Simulation summary

crystal & symmetry & system & method & remark & result \\
\hline
Fe2Pd3Ni(100) surface & C2/m, monoclinic & 3.9 Å film & DFT-PBEsol & - & density of states within about 0.2 eV of the Fermi energy 1.062 states/eV per atom; spin polarisation near the Fermi level -68.94 %; largest on-site spin moment 3.294 μB \\
RaAl2Te4 & I422, tetragonal & substitutional Y on the Ra site, 1 in 4 & DFT (r2SCAN) & - & unit cell dimension a 8.587 Å; c-axis lattice parameter 6.741 Å; ⟨d⟩ from the doped site to its 8 NNs 3.414 Å; ΔV_atom/V_atom -5.685 % \\
CuPtF6 & R-3, rhombohedral & substitutional vanadium on the Pt site, 1 in 4 & DFT-PBEsol & - & density of states within about 0.4 eV of the Fermi energy 0.336 states/eV per atom; spin polarisation near the Fermi level -83.74 %; net spin magnetic moment per cell 3 μB; largest on-site spin moment 0.635 μB \\
BaInTaO5 & C2/c & - & r²SCAN+D3(BJ)-ATM & - & mh* (harmonic average over directions) 3.562 mₑ \\
CaSc4Zn5 & P4/mmm & (101) surface, 9.9 Å film & mBEEF & doubtful: it includes the strain energy of another functional's geometry & surface energy 1.4 J/m2 \\
O1-NiO2 & - & substitutional Ge on the O site, 1 in 18 & HSE06+D3 & - & unit cell dimension a 2.794 Å; c-axis lattice parameter 4.370 Å; ⟨d⟩ from the doped site to its 3 NNs 1.851 Å; ΔV_atom/V_atom -1.623 % \\
Pb2SnS2Se & Pm, monoclinic & substitutional Br on the S site (site 4 of 4), 1 in 8 & MACE-MPA-0 (machine-learned potential) & - & substitutional energy -0.2 eV \\
Li2MgCoN2 & R3m, rhombohedral & - & r²SCAN+rVV10 & not the ground state & largest on-site spin moment 2.385 μB \\
ScHfN2 & R-3m & - & DFT (r2SCAN) & - & density of states within about 0.2 eV of the Fermi energy 0.221 states/eV per atom; mean magnitude of the group velocity on the Fermi surface 8.832 10⁵ m/s \\
LaNiSb & P6_3/mmc, hexagonal & - & MS-PBEl & doubtful: it includes the strain energy of another functional's geometry & formation energy per atom -0.9 eV atom⁻¹ \\
IrRhCuSi & F-43m, cubic & neutral Ir-site vacancy, 32-atom cell, from the pure elements & OFR2 & doubtful: it includes the strain energy of another functional's geometry & defect formation enthalpy ΔHf 0.9 eV \\
KNa2P & - & (110)-oriented slab, about 8 Å thick (on the ordered crystal's own axes), with Ag for the outermost Na & PBEsol+D3(BJ) & - & work function φ 3.4 eV \\
Pb5SSe2Te2 & Imm2 & (100) surface, 8.8 Å film & DFT (LDA) & - & electron affinity χ 3.9 eV \\
TaSi4C5 & P3m1, trigonal & - & DFT (r2SCAN) & - & density of states within about 0.4 eV of the Fermi energy 0.181 states/eV per atom \\
TaGa2Al & - & (100)-oriented slab, about 11 Å thick ({110} on the underlying tetragonal axes) & DFT-PBEsol & - & density of states within about 0.2 eV of the Fermi energy 0.384 states/eV per atom \\
Ni2AuSe3 & P-3m1, trigonal & - & DFT (r2SCAN) & - & unit cell dimension a 7.025 Å; c-axis lattice parameter 5.031 Å \\
ZrPtZn2(110) surface & F-43m, cubic & 6.7 Å film & DFT-PBEsol & - & density of states within about 0.2 eV of the Fermi energy 0.771 states/eV per atom \\
Sr2UCuAgS5 & Cm, monoclinic & - & hybrid DFT (HSE06) & - & computed E_gap 1.6 eV \\
Hf3Ta2NbN6 & P3m1, trigonal & neutral Hf-site vacancy (site 2 of 3), 48-atom cell, from the pure elements & hybrid DFT (HSE06) & doubtful: it includes the strain energy of another functional's geometry & defect formation enthalpy ΔHf 2.5 eV \\
Fe2Co2Ni & I4mm, tetragonal & - & PET-OMat-S (machine-learned potential) & - & volume 11 Å^3/atom \\
FeNi6Zn & P4/mmm, tetragonal & neutral H interstitial, 32-atom cell & DFT-PBEsol & - & density of states within about 0.4 eV of the Fermi energy 0.865 states/eV per atom; spin polarisation near the Fermi level -35.59 %; net spin magnetic moment per cell 21.52 μB; largest on-site spin moment 2.756 μB \\
BaGeAs2 & I-42d & - & DFT-PBEsol & - & frequency of the lowest Γ-point optical mode (negative values denote imaginary frequencies) 55.67 1/cm \\
Ru3Cu2Al5 & P2/m, monoclinic & - & DFT (r2SCAN) & - & formation energy per atom -0.6 eV atom⁻¹ \\
VCr3Al5 & Imm2, orthorhombic & - & DFT (r2SCAN) & doubtful & magnetization M 0.8 μB per atom \\